{"compound": "C10H8ClN", "space_group": "Pca21", "method": "r2SCAN+rVV10", "electron effective mass [electron masses]": 4.80}
{"compound": "Ca5 Se6 Y1", "space_group": "C2/m", "method": "r2SCAN+rVV10", "remark": "metallic, and in good metals electrons carry most of the heat", "bulk over shear modulus": 1.47, "longitudinal sound speed [km/s]": 5.17, "transverse sound speed [km/s]": 3.09, "mean sound speed [km/s]": 3.42, "Debye temperature [K]": 347, "minimum lattice thermal conductivity [W/(m K)]": 0.73}
{"compound": "ordered Mg0.5Zn0.5Cu", "space_group": "Fm-3m", "method": "DFT (r2SCAN)", "states at the Fermi level per eV per atom of its element (Cu 3d)": 0.062, "states at the Fermi level per eV per atom of its element (Zn 3d)": 0.006}
{"compound": "Cu1 Gd1 Ge1", "space_group": "P63/mmc", "method": "DFT (r2SCAN)", "electrons per atom (filled shells, Gd 5d)": 2.1, "band centre from the Fermi level (filled shells, Gd 5d) [eV]": -2.77, "electrons per atom (filled shells, Gd 4f)": 7.1, "band centre from the Fermi level (filled shells, Gd 4f) [eV]": -5.50, "electrons per atom (filled shells, Cu 3d)": 9.7, "band centre from the Fermi level (filled shells, Cu 3d) [eV]": -3.45}
{"compound": "Au1 F8 Na2", "space_group": "C2/m", "method": "hybrid DFT (HSE06)", "calculated band gap [eV]": 3.5}
{"compound": "Ag1 Ga1 La4", "space_group": "P4/mcc", "method": "DFT (r2SCAN)", "colour CIELAB (L*)": 87, "colour CIELAB (a*)": -2, "colour CIELAB (b*)": 2, "colour CIELAB (C*)": 3}
{"compound": "Cu2 Mg1 Rh1", "space_group": "F-43m", "method": "DFT (r2SCAN)", "plasma frequency [eV]": 5.28, "rms Fermi velocity [×10⁵ m/s]": 7.80, "resistivity times mean free path [×10⁻¹⁶ Ω m²]": 14.0}
{"compound": "Mn1 Te8 Zr4", "space_group": "C2/m", "method": "r2SCAN+rVV10", "log moment slope with log volume": 0.52, "hydrostatic bulk modulus [GPa]": 41.6}